{"compound": "Pca2_1 Hf₀.₅Zr₀.₅O₂ (111) slab in vacuum (5 cation layers)", "system": "P ∥ c, alt. Hf/Zr planes, F⁻ ads. on (+) face, O swapped for F on (−) face, 2 each per 45 Å²", "method": "r2SCAN+rVV10", "remark": "not checked against measurements", "magnitude of the in-plane cation–anion polar displacement at the film center [Å]": 0.470}